Simulation summary

Formula & Space group & System & Theory & Result \\
\hline
Ga$_2$GeTe & I$\bar{4}$2d, no. 122 & - & r²SCAN+rVV10 & D$_{calc}$ 5.39 g/cm3; E$_{hull}$ (compound itself excluded from the hull) -15 meV atom⁻¹; cohesion energy 3.38 eV atom⁻¹ \\
NaGaGe$_2$O$_6$ clinopyroxene(100) surface & - & - & r²SCAN+rVV10 & surface energy per unit area 1.03 J m-2 \\
PdRh2Nb4Te12 & C2/m & (40-1) surface & r²SCAN+rVV10 & surface energy per unit area 0.29 J m-2 \\
NdNiGa2 & Cmmm & - & BEEF-vdW & D$_{calc}$ 7.28 g/cm3; E$_{hull}$ (compound itself excluded from the hull) -20 meV atom⁻¹; N(E$_F$) 0.63 per eV per atom \\